DFT results

Calculations on an O atom (bonded to 1 Ga and 3 Zn; 3.24 Å from the defect) at an O vacancy holding two H (charge 0; as two H on metals; the missing O was bonded to 2 Ga and 1 Zn; nearest metals Ga at 1.8 Å, Ga at 1.9 Å, Zn at 2.4 Å, Zn at 2.6 Å and Ga at 3.4 Å) in amorphous Ga-Zn oxide (Ga:Zn = 1:1) with r2SCAN (remark: not checked against measurements; a learned potential made the glass; includes a lasting rearrangement of the glass; with the core hole its sign may differ) yield an initial-state O 1s binding energy relative to the average for oxygen in the defect-free film of 0.40 eV and a change in the atom's initial-state O 1s binding energy on introducing the defect of -0.02 eV.
With r2SCAN, we obtain for an O atom (bonded to 3 Ga; 3.91 Å from the defect) at interstitial H (charge -1; as a hydroxyl; nearest metals Ga at 2.4 Å, Ga at 2.6 Å, Ga at 3.0 Å, Ga at 3.4 Å and Ga at 3.4 Å) in amorphous Ga2O3 (a-Ga2O3) (remark: not checked against measurements; a learned potential made the glass; metals trap two of the electrons; includes a lasting rearrangement of the glass; without the cell's charged background, about 0.2 eV higher per unit of positive charge; with the core hole its sign may differ) an initial-state O 1s binding energy relative to the average for oxygen in the defect-free film of 0.43 eV and a change in the atom's initial-state O 1s binding energy on introducing the defect of -0.17 eV.
Calculations on an O atom (bonded to 1 Ga and 2 Zn; 2.69 Å from the defect) at an O vacancy holding two H (charge 0; as two H on metals; the missing O was bonded to 1 In, 1 Ga and 1 Zn; nearest metals Zn at 1.8 Å, Ga at 2.1 Å, In at 2.6 Å, Ga at 3.1 Å and Ga at 3.2 Å) in amorphous In-Ga-Zn oxide (In:Ga:Zn = 1:2:1) with r2SCAN (remark: not checked against measurements; a learned potential made the glass; with the core hole its sign may differ) yield an initial-state O 1s binding energy relative to the average for oxygen in the defect-free film of -0.24 eV and a change in the atom's initial-state O 1s binding energy on introducing the defect of 0.13 eV.
With r2SCAN, we obtain for an O atom (neighbours Zn at 1.86 Å (which has 4 O), In at 2.07 Å (5 O), In at 2.09 Å (5 O); 1.98 Å from the defect) at an O vacancy (charge +2; the missing O was bonded to 2 In, 1 Ga and 1 Zn; nearest metals In at 2.5 Å, Zn at 2.5 Å, In at 2.6 Å, Ga at 3.1 Å and Ga at 3.1 Å) in amorphous In-Ga-Zn oxide (In:Ga:Zn = 3:2:1) (remark: not checked against measurements; a learned potential made the glass; without the cell's charged background, about 0.2 eV higher per unit of positive charge; with the core hole its sign may differ) an initial-state O 1s binding energy relative to the average for oxygen in the defect-free film of -0.23 eV and a change in the atom's initial-state O 1s binding energy on introducing the defect of -0.56 eV.
Calculations on an O atom (neighbours Ga at 1.92 Å (which has 4 O), Zn at 2.16 Å (4 O), In at 2.16 Å (6 O), In at 2.23 Å (5 O); 1.53 Å from the defect) at an O vacancy (charge +2; the missing O was bonded to 1 In and 2 Ga; nearest metals Ga at 2.0 Å, In at 2.1 Å, In at 2.8 Å, Ga at 3.0 Å and Ga at 3.1 Å) in InGaZnO4 quenched into the amorphous state at 270 K ps⁻¹ with r2SCAN (remark: not checked against measurements; a learned potential made the glass; without the cell's charged background, about 0.2 eV higher per unit of positive charge; with the core hole its sign may differ) yield an initial-state O 1s binding energy relative to the average for oxygen in the defect-free film of 1.28 eV and a change in the atom's initial-state O 1s binding energy on introducing the defect of 0.83 eV.
With r2SCAN, we obtain for an O atom (bonded to 4 In; 2.88 Å from the defect) at an O vacancy holding two H (charge +2; as one H on metal and a hydroxyl; the missing O was bonded to 2 In and 1 Ga; nearest metals Ga at 1.8 Å, In at 2.0 Å, In at 2.3 Å, In at 3.2 Å and In at 3.5 Å) in amorphous In-Ga-Zn oxide (In:Ga:Zn = 10:1:1) (remark: not checked against measurements; a learned potential made the glass; without the cell's charged background, about 0.2 eV higher per unit of positive charge; with the core hole its sign may differ) an initial-state O 1s binding energy relative to the average for oxygen in the defect-free film of 0.60 eV and a change in the atom's initial-state O 1s binding energy on introducing the defect of 0.33 eV.
With r2SCAN, we obtain for an O atom (bonded to 3 Ga; 2.83 Å from the defect) at an O vacancy holding two H (charge +2; as one H on metal and a hydroxyl; the missing O was bonded to 1 In, 1 Ga and 1 Zn; nearest metals Ga at 2.0 Å, In at 2.2 Å, Zn at 2.2 Å, Ga at 3.2 Å and Ga at 3.8 Å) in non-crystalline In–Ga–Zn oxide with [In]:[Ga]:[Zn] = 1:4:1 (remark: not checked against measurements; a learned potential made the glass; without the cell's charged background, about 0.2 eV higher per unit of positive charge; with the core hole its sign may differ) an initial-state O 1s binding energy relative to the average for oxygen in the defect-free film of 0.11 eV and a change in the atom's initial-state O 1s binding energy on introducing the defect of -0.21 eV.
With r2SCAN, we obtain for an O atom (bonded to 3 In and 1 Zn; 3.05 Å from the defect) at an O vacancy with one H 4.1 Å away (charge -1; as H on metal; the missing O was bonded to 3 In and 1 Ga; the metals nearest to the vacant site are In at 1.6 Å, In at 1.7 Å, In at 2.5 Å, In at 3.3 Å and In at 3.4 Å) in non-crystalline In–Ga–Zn oxide with [In]:[Ga]:[Zn] = 4:1:1 (remark: not checked against measurements; a learned potential made the glass; it may ionize in a larger cell; metals trap two of the electrons, and in HSE06 such forms are almost never as stable as charge +1; without the cell's charged background, about 0.2 eV higher per unit of positive charge; with the core hole its sign may differ) an initial-state O 1s binding energy relative to the average for oxygen in the defect-free film of -0.17 eV and a change in the atom's initial-state O 1s binding energy on introducing the defect of -0.32 eV.
With r2SCAN, we obtain for an O atom (bonded to 1 In and 2 Ga; 3.65 Å from the defect) at an O vacancy holding two H (charge +2; as one H on metal and a hydroxyl; the missing O was bonded to 1 In and 2 Ga; nearest metals Ga at 1.8 Å, In at 2.2 Å, Ga at 2.5 Å, Ga at 3.4 Å and Ga at 3.8 Å) in non-crystalline In–Ga–Zn oxide with [In]:[Ga]:[Zn] = 2:3:1 (remark: not checked against measurements; a learned potential made the glass; without the cell's charged background, about 0.2 eV higher per unit of positive charge; with the core hole its sign may differ) an initial-state O 1s binding energy relative to the average for oxygen in the defect-free film of -0.34 eV and a change in the atom's initial-state O 1s binding energy on introducing the defect of -0.11 eV.
With r2SCAN, we obtain for an O atom (bonded to 1 In and 1 Ga; to 1 In and 2 Ga without the defect; 2.92 Å from the defect) at an O vacancy holding two H (charge +2; as one H on metal and a hydroxyl; the missing O was bonded to 2 In and 1 Ga; nearest metals Ga at 1.8 Å, In at 2.3 Å, In at 2.9 Å, In at 3.7 Å and Ga at 3.7 Å) in amorphous In-Ga oxide (In:Ga = 1:1) (remark: not checked against measurements; a learned potential made the glass; without the cell's charged background, about 0.2 eV higher per unit of positive charge; with the core hole its sign may differ) an initial-state O 1s binding energy relative to the average for oxygen in the defect-free film of -0.07 eV and a change in the atom's initial-state O 1s binding energy on introducing the defect of -0.02 eV.
With r2SCAN, we obtain for an O atom (bonded to 1 In and 3 Zn; 3.22 Å from the defect) at an O vacancy (charge 0; the missing O was bonded to 2 In, 1 Ga and 1 Zn; nearest metals In at 1.7 Å, Zn at 1.9 Å, Ga at 2.1 Å, In at 2.7 Å and Zn at 3.7 Å) in non-crystalline In–Ga–Zn oxide with [In]:[Ga]:[Zn] = 2:1:3 (remark: not checked against measurements; a learned potential made the glass; with the core hole its sign may differ) an initial-state O 1s binding energy relative to the average for oxygen in the defect-free film of -0.13 eV and a change in the atom's initial-state O 1s binding energy on introducing the defect of -0.21 eV.
With r2SCAN, we obtain for an O atom (bonded to 2 In and 2 Zn; 2.52 Å from the defect) at an O vacancy with one H 3.4 Å away (charge -1; as H on metal; the missing O was bonded to 3 In and 1 Zn; the metals nearest to the vacant site are In at 1.7 Å, In at 2.0 Å, In at 2.4 Å, In at 2.5 Å and Zn at 3.7 Å) in amorphous In-Zn oxide (In:Zn = 5:1) (remark: not checked against measurements; a learned potential made the glass; the structure isn't a minimum in HSE06; it may ionize in a larger cell; metals trap two of the electrons, and in HSE06 such forms are almost never as stable as charge +1; without the cell's charged background, about 0.2 eV higher per unit of positive charge; with the core hole its sign may differ) an initial-state O 1s binding energy relative to the average for oxygen in the defect-free film of -0.55 eV and a change in the atom's initial-state O 1s binding energy on introducing the defect of -0.15 eV.
With r2SCAN, we obtain for an O atom (bonded to 1 In, 1 Ga and 1 Zn; to 1 In, 1 Ga and 2 Zn without the defect; 2.80 Å from the defect) at an O vacancy (charge +2; the missing O was bonded to 2 In, 1 Ga and 1 Zn; nearest metals Ga at 2.1 Å, Zn at 2.4 Å, In at 2.4 Å, In at 2.7 Å and Ga at 3.0 Å) in non-crystalline In–Ga–Zn oxide with [In]:[Ga]:[Zn] = 2:1:2 (remark: not checked against measurements; a learned potential made the glass; includes a lasting rearrangement of the glass; without the cell's charged background, about 0.2 eV higher per unit of positive charge; with the core hole its sign may differ) an initial-state O 1s binding energy relative to the average for oxygen in the defect-free film of 0.55 eV and a change in the atom's initial-state O 1s binding energy on introducing the defect of 0.31 eV.
Calculations on an O atom (bonded to 2 In and 1 Ga; 3.83 Å from the defect) at an O vacancy (charge +2; the missing O was bonded to 1 In and 2 Ga; nearest metals Ga at 2.0 Å, Ga at 2.3 Å, In at 2.5 Å, Ga at 2.9 Å and Ga at 3.1 Å) in a-In-Ga-O (cation ratio In:Ga = 1:2) with r2SCAN (remark: not checked against measurements; a learned potential made the glass; without the cell's charged background, about 0.2 eV higher per unit of positive charge; with the core hole its sign may differ) yield an initial-state O 1s binding energy relative to the average for oxygen in the defect-free film of 0.30 eV and a change in the atom's initial-state O 1s binding energy on introducing the defect of 0.22 eV.
Calculations on an O atom (bonded to 3 In and 1 Ga; to 2 In and 1 Ga without the defect; 2.56 Å from the defect) at an O vacancy holding one H (charge +1; as H on metal; the missing O was bonded to 3 In and 1 Ga; nearest metals Ga at 2.0 Å, In at 2.1 Å, In at 2.2 Å, In at 2.4 Å and In at 3.6 Å) in a-In-Ga-O (cation ratio In:Ga = 3:1) with r2SCAN (remark: not checked against measurements; a learned potential made the glass; without the cell's charged background, about 0.2 eV higher per unit of positive charge; with the core hole its sign may differ) yield an initial-state O 1s binding energy relative to the average for oxygen in the defect-free film of 0.07 eV and a change in the atom's initial-state O 1s binding energy on introducing the defect of 0.38 eV.
Calculations on an O atom (bonded to 3 In and 1 Ga; to 3 In and 1 Zn without the defect; 3.85 Å from the defect) at an O vacancy with one H 3.9 Å away (charge +1; as H on metal; the missing O was bonded to 1 In and 3 Zn; the metals nearest to the vacant site are Zn at 2.0 Å, Zn at 2.1 Å, Zn at 2.4 Å, In at 2.5 Å and In at 3.0 Å) in non-crystalline In–Ga–Zn oxide with [In]:[Ga]:[Zn] = 3:1:1 with r2SCAN (remark: not checked against measurements; a learned potential made the glass; without the cell's charged background, about 0.2 eV higher per unit of positive charge; with the core hole its sign may differ) yield an initial-state O 1s binding energy relative to the average for oxygen in the defect-free film of -0.62 eV and a change in the atom's initial-state O 1s binding energy on introducing the defect of 0.11 eV.
With r2SCAN, we obtain for an O atom (bonded to 3 In and 1 Zn; 3.29 Å from the defect) at an O vacancy holding one H (charge +1; as H on metal; the missing O was bonded to 1 In and 3 Zn; nearest metals Zn at 1.7 Å, In at 1.9 Å, Zn at 2.2 Å, Zn at 2.7 Å and In at 3.3 Å) in a-In-Zn-O (cation ratio In:Zn = 1:2) (remark: not checked against measurements; a learned potential made the glass; without the cell's charged background, about 0.2 eV higher per unit of positive charge; with the core hole its sign may differ) an initial-state O 1s binding energy relative to the average for oxygen in the defect-free film of 0.20 eV and a change in the atom's initial-state O 1s binding energy on introducing the defect of -0.02 eV.
Calculations on an O atom (bonded to 4 In; 3.18 Å from the defect) at an O vacancy holding one H (charge +1; as H on metal; the missing O was bonded to 3 In; nearest metals In at 2.1 Å, In at 2.2 Å, In at 2.5 Å, Zn at 3.1 Å and Zn at 3.1 Å) in a-In-Zn-O (cation ratio In:Zn = 2:1) with r2SCAN (remark: not checked against measurements; a learned potential made the glass; without the cell's charged background, about 0.2 eV higher per unit of positive charge; with the core hole its sign may differ) yield an initial-state O 1s binding energy relative to the average for oxygen in the defect-free film of 0.12 eV and a change in the atom's initial-state O 1s binding energy on introducing the defect of 0.03 eV.
Calculations on an O atom (bonded to 1 Ga and 2 Zn; 2.94 Å from the defect) at an O vacancy with one H 2.8 Å away (charge -1; as H on metal; the missing O was bonded to 2 Ga and 1 Zn; the metals nearest to the vacant site are Ga at 1.5 Å, Ga at 1.5 Å, Zn at 2.6 Å, Ga at 3.5 Å and Zn at 3.5 Å) in a-Ga-Zn-O (cation ratio Ga:Zn = 2:1) with r2SCAN (remark: not checked against measurements; a learned potential made the glass; metals trap two of the electrons; without the cell's charged background, about 0.2 eV higher per unit of positive charge; with the core hole its sign may differ) yield an initial-state O 1s binding energy relative to the average for oxygen in the defect-free film of -0.43 eV and a change in the atom's initial-state O 1s binding energy on introducing the defect of 0.32 eV.
With r2SCAN, we obtain for an O atom (bonded to 3 Ga; 3.09 Å from the defect) at interstitial H (charge +1; as a hydroxyl; nearest metals Ga at 2.4 Å, Ga at 2.5 Å, Ga at 2.9 Å, Ga at 3.1 Å and Zn at 3.3 Å) in a-Ga-Zn-O (cation ratio Ga:Zn = 5:1) (remark: not checked against measurements; a learned potential made the glass; without the cell's charged background, about 0.2 eV higher per unit of positive charge; with the core hole its sign may differ) an initial-state O 1s binding energy relative to the average for oxygen in the defect-free film of 0.50 eV and a change in the atom's initial-state O 1s binding energy on introducing the defect of 0.60 eV.
Calculations on an O atom (bonded to 3 In; 2.72 Å from the defect) at interstitial H (charge -1; as H on metal; nearest metals In at 1.9 Å, In at 2.0 Å, In at 2.8 Å, In at 3.3 Å and In at 3.6 Å) in amorphous In2O3 (a-In2O3) with r2SCAN (remark: not checked against measurements; a learned potential made the glass; usually not the lowest form at this charge; without the cell's charged background, about 0.2 eV higher per unit of positive charge; with the core hole its sign may differ) yield an initial-state O 1s binding energy relative to the average for oxygen in the defect-free film of -0.41 eV and a change in the atom's initial-state O 1s binding energy on introducing the defect of -0.19 eV.
With r2SCAN, we obtain for an O atom (bonded to 1 In and 2 Zn; 2.98 Å from the defect) at interstitial H (charge -1; as H on metal; nearest metals Zn at 1.7 Å, Zn at 1.7 Å, Zn at 3.1 Å, Zn at 3.1 Å and Zn at 3.3 Å) in non-crystalline In–Ga–Zn oxide with [In]:[Ga]:[Zn] = 1:3:6 (remark: not checked against measurements; a learned potential made the glass; usually not the lowest form at this charge; without the cell's charged background, about 0.2 eV higher per unit of positive charge; with the core hole its sign may differ) an initial-state O 1s binding energy relative to the average for oxygen in the defect-free film of -0.55 eV and a change in the atom's initial-state O 1s binding energy on introducing the defect of 0.11 eV.
With r2SCAN, we obtain for an O atom (bonded to 4 Zn; 3.56 Å from the defect) at an O vacancy with one H 2.6 Å away (charge +1; as H on metal; the missing O was bonded to 1 In and 3 Zn; the metals nearest to the vacant site are Zn at 2.4 Å, Zn at 2.6 Å, Zn at 2.7 Å, In at 2.9 Å and Zn at 3.1 Å) in a-In-Zn-O (cation ratio In:Zn = 1:5) (remark: not checked against measurements; a learned potential made the glass; includes a lasting rearrangement of the glass; without the cell's charged background, about 0.2 eV higher per unit of positive charge; with the core hole its sign may differ) an initial-state O 1s binding energy relative to the average for oxygen in the defect-free film of 0.01 eV and a change in the atom's initial-state O 1s binding energy on introducing the defect of 0.14 eV.
With r2SCAN, we obtain for an O atom (bonded to 1 In, 1 Ga and 1 Zn; 3.65 Å from the defect) at interstitial H (charge +1; as a hydroxyl; nearest metals Ga at 2.4 Å, Ga at 2.6 Å, Ga at 2.8 Å, In at 3.1 Å and Zn at 3.1 Å) in non-crystalline In–Ga–Zn oxide with [In]:[Ga]:[Zn] = 2:1:1 (remark: not checked against measurements; a learned potential made the glass; without the cell's charged background, about 0.2 eV higher per unit of positive charge; with the core hole its sign may differ) an initial-state O 1s binding energy relative to the average for oxygen in the defect-free film of -0.08 eV and a change in the atom's initial-state O 1s binding energy on introducing the defect of -0.04 eV.